Computed values

Crystal; Symmetry; Case; Theory; Formation energy of the most stable exchange antisite pair [eV]
MgZnSn; F-43m; -; DFT-r2SCAN; 1.10
MoTiN₂; P6₃/mmc; elements: metals; DFT-r2SCAN; -1.04
stannite-type InZn₂CuSe₄; -; -; r²SCAN+rVV10; 0.21
AlTa₃N; Cmcm; -; DFT-r2SCAN; 2.52
Ni₄Ca₂Ge₃P; P4mm; -; DFT-r2SCAN; 1.43
Ni₃MnGe₂; P2₁/m; elements: metals; r²SCAN+rVV10; 0.43
MgCu₂GeSe₄; I4̄2m; -; DFT-HSE06; 0.29
BiTeSe; C2/m; -; r²SCAN+rVV10; 1.34